When Fe replacing Mg in Mg₃CdTe₄ (#215) (chemically ordered alloy) is calculated with HSE06 hybrid DFT, the shortest Fe–Te bond length, q = 0 is 2.71 angstrom, the displacement of Fe from the lattice site in charge state 0 is 0.01 angstrom, the shortest Fe–Te bond length, q = -1 is 2.68 angstrom and the displacement of Fe from the lattice site in charge state -1 is 0.01 angstrom.